DFT results

Formula	Symmetry	Functional	Average DOS within approximately ±0.2 eV of the Fermi level [states/eV per atom]
IrBi2	C2/m, no. 12	HISS	0.401
BaPt2Zn2	I4/mmm, no. 139	r²SCAN	0.347